{"compound": "NiIr2HfSi4", "space_group": "Pm", "method": "r2SCAN", "ΔEf [eV per atom]": -0.54}
{"compound": "MoCoSi4", "space_group": "Cmme", "method": "MACE-MPA-0 (machine-learned potential)", "ΔEf [eV per atom]": -0.25}
{"compound": "K3Na3NiO4", "space_group": "P63mc", "method": "PBE+U", "ΔEf [eV per atom]": -1.32}
{"compound": "tantalum diphosphide", "space_group": "C2/m", "method": "PBEsol", "ΔEf [eV per atom]": -0.77}